Ag2In2TeSe3 (space group C2, No. 5) by r2SCAN+rVV10 -> hole effective mass at 3° from the a* axis 0.32 m₀, m*_h,b 0.65 m₀, effective mass of holes at 3° to the c-axis 0.72 m₀